* the reactant complex of the gas-phase protolysis TaI5 + N2H4 → Ta(NH2NH)I4 + HI, singlet: ωB97M-V//ωB97X-D3(BJ) (remark: not checked against measurements) enthalpy relative to the separated reactants at 298 K -120.5 kJ mol⁻¹